## GaMn2Si (Pmn21), (1 0 0) surface, 5.8 Å thin film
LDA results
workfunction: 4.63 eV

## AuPt (P4/mmm), (110) surface, 7.9 Å film
AM05 results
workfunction: 5.53 eV